Calculated properties

- wurtzite GaN (P63mc), B on Ga's site next to Mn on Ga's site, charge +1, C1 symmetry, local vibrational mode: the 10th highest of 10, in a phonon gap: DFT-r2SCAN (remark: its lab check passed, but had no case like this) wave number within the harmonic approximation 417 cm^-1, harmonic LVM frequency for ¹⁰B instead of ¹¹B at the defect B site 420 cm^-1, harmonic frequency ω with nitrogen-15 substituted for one nitrogen-14 atom at a distance of 1.67 Å from the defect's boron 410 cm^-1
- SiO2(101) (α-cristobalite, 4.9 single silanols/nm²), band of the C-C stretch of CH3 bonded to C (mixed with the Si-O stretch of O bonded to C and Si; O-C stretch of CH2 bonded to C and O; one mode per cell) at the reacting site after the step O-H* + SiMe3(OEt) → O-SiMe2(OEt)* + CH4, cell area 1.6 nm²: rev-vdW-DF2 (remark: such values missed their lab check in r2SCAN+rVV10; the product may have lower forms) wave number (harmonic) 915 cm^-1